Computed values

β-Si3N4, O(i)-O(i) associate, net spin 0 μB at charge 0 and 1 μB at charge -1, in a metastable form at charge 0
functional: HSE06
remark: such values missed their lab check
relaxation energy (charge 0, from the geometry of charge -1): 1.18 eV
Huang Rhys factor (charge 0, from the geometry of charge -1): 22
effective phonon energy (charge 0, along the 0/-1 configuration coordinate): 47 meV
relaxation energy (charge -1, from the geometry of charge 0): 1.16 eV
Huang Rhys factor (charge -1, from the geometry of charge 0): 22
effective phonon energy (charge -1, along the 0/-1 configuration coordinate): 46 meV

anatase (TiO2), Co(Ti) center, net spin 1 μB at charge 0 and 2 μB at charge -1, in a metastable form at charge -1
functional: HSE06
remark: the same atoms are lower as another defect; a lower electronic state was found; such values missed their lab check
relaxation energy (charge 0, from the geometry of charge -1): 0.98 eV
Huang Rhys factor (charge 0, from the geometry of charge -1): 17
effective phonon energy (charge 0, along the 0/-1 configuration coordinate): 52 meV
relaxation energy (charge -1, from the geometry of charge 0): 1.03 eV
Huang Rhys factor (charge -1, from the geometry of charge 0): 18
effective phonon energy (charge -1, along the 0/-1 configuration coordinate): 50 meV

monoclinic HfO2 [P21/c], V(O)-Mg(Hf) associate, on the O site with 3 Hf neighbours at a mean 2.08 Å, net spin 0 μB at charge +2 and 1 μB at charge +1
functional: DD-r²SCAN
remark: one charge is never the lowest (negative U); from an extrapolated curve; such values missed their lab check
relaxation energy (charge +2, from the geometry of charge +1): 2.78 eV

monoclinic Ga2O3, V(Ga)-Zr(Ga) associate, on the Ga site with 4 O neighbours at a mean 1.84 Å and the Ga site with 4 O neighbours at a mean 1.84 Å, net spin 1 μB at charge -1 and 0 μB at charge -2, in a metastable form at charge -1
functional: HISS
remark: it has rearranged away from the named sites; one charge is never the lowest (negative U); such values missed their lab check
relaxation energy (charge -1, from the geometry of charge -2): 1.43 eV
Huang Rhys factor (charge -1, from the geometry of charge -2): 36
effective phonon energy (charge -1, along the -1/-2 configuration coordinate): 35 meV
relaxation energy (charge -2, from the geometry of charge -1): 1.53 eV
Huang Rhys factor (charge -2, from the geometry of charge -1): 35
effective phonon energy (charge -2, along the -1/-2 configuration coordinate): 39 meV

tetragonal SrTiO3 [I4/mcm], Ni(Ti) center, net spin 0 μB at charge 0 and 1 μB at charge -1
functional: HISS
remark: one charge is never the lowest (negative U); depends on the cell's size; may include a distortion of the host itself; such values missed their lab check
relaxation energy (charge 0, from the geometry of charge -1): 1.27 eV
Huang Rhys factor (charge 0, from the geometry of charge -1): 27
effective phonon energy (charge 0, along the 0/-1 configuration coordinate): 40 meV
relaxation energy (charge -1, from the geometry of charge 0): 1.41 eV
Huang Rhys factor (charge -1, from the geometry of charge 0): 27
effective phonon energy (charge -1, along the 0/-1 configuration coordinate): 46 meV

ordered AlSb0.75As0.25 [P-43m], Sn(As) center, an ordered alloy
functional: r²SCAN+rVV10 with HSE06 band edges
remark: unreliable, as a larger cell changes the relaxation energy greatly; this method missed its lab check on levels
relaxation energy (electron capture at charge 0): 0.11 eV
mean phonon energy (electron capture at charge 0): 32 meV

α-quartz SiO2, V(O)-Ge(Si) associate, net spin 0 μB at charge +2 and 1 μB at charge +1
functional: r2SCAN
remark: one charge is never the lowest (negative U); an unsure charge correction; such values missed their lab check
relaxation energy (charge +2, from the geometry of charge +1): 1.88 eV
relaxation energy (charge +1, from the geometry of charge +2): 3.02 eV

α-Al2O3 [R-3c], H(i)-Si(Al) associate, net spin 0 μB at charge 0 and 1 μB at charge -1
functional: DD-r²SCAN
remark: such values missed their lab check
relaxation energy (charge 0, from the geometry of charge -1): 1.90 eV
Huang Rhys factor (charge 0, from the geometry of charge -1): 24
effective phonon energy (charge 0, along the 0/-1 configuration coordinate): 73 meV
relaxation energy (charge -1, from the geometry of charge 0): 1.99 eV
Huang Rhys factor (charge -1, from the geometry of charge 0): 26
effective phonon energy (charge -1, along the 0/-1 configuration coordinate): 73 meV

C [Fd-3m], Se(C) center, net spin 0 μB at charge +2 and 1 μB at charge +1
functional: HISS
remark: such values missed their lab check
relaxation energy (charge +2, from the geometry of charge +1): 0.70 eV
Huang Rhys factor (charge +2, from the geometry of charge +1): 14
effective phonon energy (charge +2, along the +2/+1 configuration coordinate): 49 meV
relaxation energy (charge +1, from the geometry of charge +2): 0.57 eV
Huang Rhys factor (charge +1, from the geometry of charge +2): 12
effective phonon energy (charge +1, along the +2/+1 configuration coordinate): 49 meV

wurtzite AlN [P63mc], Re on Al's site, net spin 1 μB at charge -1 and 0 μB at charge -2, in a metastable form at charge -1
functional: r2SCAN
remark: a lower electronic state was found; such values missed their lab check
relaxation energy (charge -1, from the geometry of charge -2): 0.86 eV
Huang Rhys factor (charge -1, from the geometry of charge -2): 30
effective phonon energy (charge -1, along the -1/-2 configuration coordinate): 24 meV
relaxation energy (charge -2, from the geometry of charge -1): 0.89 eV
Huang Rhys factor (charge -2, from the geometry of charge -1): 29
effective phonon energy (charge -2, along the -1/-2 configuration coordinate): 25 meV

diamond cubic Si [Fd-3m], Ca(Si) center
functional: HSE06
remark: a charge may not be stable; not converged with the cell's size; unreliable, as a larger cell changes the relaxation energy greatly
relaxation energy (hole capture at charge -1): 0.22 eV
mean phonon energy (hole capture at charge -1): 28 meV

3C-SiC [F-43m], H(i) center, net spin 1 μB at charge 0 and 0 μB at charge -1, in a metastable form at charge 0
functional: HISS
remark: one charge is never the lowest (negative U); such values missed their lab check
relaxation energy (charge 0, from the geometry of charge -1): 0.61 eV
Huang Rhys factor (charge 0, from the geometry of charge -1): 8.5
effective phonon energy (charge 0, along the 0/-1 configuration coordinate): 67 meV
relaxation energy (charge -1, from the geometry of charge 0): 0.59 eV
Huang Rhys factor (charge -1, from the geometry of charge 0): 8.2
effective phonon energy (charge -1, along the 0/-1 configuration coordinate): 68 meV